crystal, system, functional, "Δμ⊥ per cell (outward positive, post-step minus pre-step surface, any gas product gone) [e Å]"
"Ge(111), with one H on each top Ge atom", "etch step (*Ge)3Ge• + BCl3(g) → (*Ge)3GeCl + BCl2(g) (the dangling bond taking Cl from BCl3), 1.25 nm² cell", r²SCAN+rVV10, -0.18